## (001) Mo6W surface [No. 12], slab thickness = 5.2 Å
r2SCAN results
remark: doubtful: it includes the strain energy of another functional's geometry
specific surface energy: 3.33 J/m²